Compound & Case & Functional & Remark & Result \\
\hline
amorphous indium gallium zinc oxide with an atomic ratio of In:Ga:Zn = 5:1:6 & Zn atom (bonded to 4 O at 1.97 to 2.05 Å) (the higher in coupling of 2 such), non-defective cell, melt-quench realization 1 & r²SCAN with semicore states & such values missed their lab check; a learned potential made the glass & zinc-67 quadrupolar coupling C_Q 13.2 MHz \\
hydrogen interstitial (H_i) in low-density amorphous InGaZnO₄, density 5.53 g/cc & charge state -1, H forms a hydroxyl on an O with one Zn (2.06 Å) and two In neighbours (2.14, 2.25 Å), nearest other O 1.55 Å from H & r2SCAN meta-GGA & a learned potential made the glass; this method's wavenumbers just missed their lab check & harmonic O-H stretching frequency 2697 cm⁻¹; O-H bond length 1.017 angstrom; net charge on H by Bader partitioning 0.63 e \\
amorphous GaZnO_x (Ga/Zn = 5/1) & Ga atom (bonded to 5 O at 1.88 to 2.12 Å), non-defective cell, melt-quench realization 2 & HSE06 on r²SCAN geometries & such values missed their lab check; a learned potential made the glass & C_Q(⁷¹Ga) 11.4 MHz \\
180° ferroelectric domain wall on (110) in tetragonal BaTiO₃ & at -0.5% biaxial strain perpendicular to the polar axis & r²SCAN+rVV10 & this method missed its lab check & domain wall thickness 2ξ from a hyperbolic tangent fit 3.2 angstrom \\
gas-phase reaction [Pb(OMe)2]2 → 2 Pb(OMe)2 & - & ωB97M-V//PBE0-D3(BJ) & not checked against measurements & enthalpy of dissociation at 298 K 178.5 kJ mol⁻¹; ΔrG (298 K, 1 bar) 120 kJ mol⁻¹; ΔrG (500 K, 1 bar) 79 kJ mol⁻¹; ΔrG (700 K, 1 bar) 38 kJ mol⁻¹ \\
gaseous SnCl2(NH2) & name: amidodichlorotin & ωB97X-D3(BJ) & - & zero-point energy EZP 0.745 eV; lowest normal-mode frequency (harmonic) 98 cm⁻¹; highest harmonic vibrational frequency 3639 cm⁻¹ \\
zincblende Si₀.₅Ge₀.₅ & complex formed by substitutional Sb on the Si site and the Ge vacancy, ordered alloy, total magnetic moment 1 μB for q = 0 and 0 μB for q = -1 & HISS & the same atoms are lower as another defect; may be a broken-symmetry spin state; it has rearranged away from the named sites; a lower electronic state was found; such values missed their lab check & ΔE_rel at q = 0, initial geometry q = -1 0.66 eV; ΔE_rel at q = -1, initial geometry q = 0 0.19 eV \\
silicon & Ge–vacancy pair, net magnetization 1 μB (q = +1), 0 μB (q = 0) & HISS & the spin is unsure & configuration coordinate displacement ΔQ for the +1/0 transition 6.93 amu^½ Å; peak atomic displacement for the +1/0 charge-state pair 0.53 angstrom \\
(121)-twin boundary in MnP-prototype NiSi & - & RPBE & not checked against measurements & grain boundary energy per unit area 0.898 J/m2 \\
aqueous cleavage of the Si-C bond of Si(OH)3-C≡CH (a cluster model of a low-k film, as made or after a plasma) by OH⁻ & explicit solvation by 3 further H2O, 1 mol dm⁻³ etchant, by an associative mechanism & ωB97M-V/SMD//B3LYP-D4 & this method missed its lab check; the change with temperature is unreliable & Gibbs free energy of activation ΔG‡ at 80 °C for the greatest climb from the reactants or any previously reached minimum 56.9 kJ mol⁻¹; lg(k/s⁻¹) per bond from Eyring theory at 80 °C and c(etchant) = 1 mol/L 4.5 \\
intralayer Co interstitial in free-standing monolayer 1T-PtSe₂ & - & HSE06 hybrid DFT & such sites, shapes and spins missed their lab check & Co Bader charge, charge state -1 0.88 e \\
H-MoSTe/WSe₂ van der Waals bilayer (AbA BaB, upper layer ordered Te-Mo-S from the interface) & sites labeled bottom to top, uppercase for anions and lowercase for cations, strained to the same lattice parameter & optB86b-vdW & not checked against measurements & vacuum-aligned VBM (upper-side vacuum) -6.118 eV; energy of the conduction band bottom with the top-side vacuum level set to zero -5.194 eV \\
second transition state in the aqueous cleavage of the Si-O bond of SiF3-OGe(OH)3 (a cluster model of SiGe's oxide) by H3PO4 & 3 further explicit waters, etchant at 1 mol/L, associative path; at this point: Si-O forms & B3LYP-D4/C-PCM & - & distance between the central Si and the leaving O 1.648 angstrom; imaginary frequency (absolute value) 37 cm⁻¹; length of the partially formed Si-O bond 3.000 angstrom; entering group–reaction centre–leaving group angle 173 degrees \\
pristine Ru(0001) & reaction RuO4 → RuO3* + O* at a full inhibitor layer of iodoethane (bound by EtI → C2H4* + I* + ½ H2; 2.5 per nm²), less one molecule per cell,, supercell area of 1.57 nm² & optB88-vdW//r²SCAN+rVV10 & not checked against measurements; its electronic state is in doubt & reaction energy with the products still adsorbed, referenced to the separated reactants -4.89 eV \\
the gas-phase dissociative ionization e⁻ + CHF2CHF2 → CHF2CF2 + H⁺ + 2 e⁻ & parent molecule: 1,1,2,2-tetrafluoroethane & PBE0-D3(BJ)//ωB97X-D3(BJ) & - & thermochemical reaction threshold ΔE(0 K) 17.82 eV \\
AlN(101̄0) with 1 ML NH₂ atop surface Al and 1 ML H atop surface N (one per site) & band of the Al-N stretch of NH2 bonded to Al (mixed with the motion of the slab's own bonds; one mode per cell) at the reacting site after the step N-H* + Hf(NEtMe)4 → N-Hf(NEtMe)3* + HNEtMe, simulation cell of 0.9 nm² & r²SCAN+rVV10 & the product may have lower forms & average interatomic distance in the bonds that stretch 1.825 angstrom \\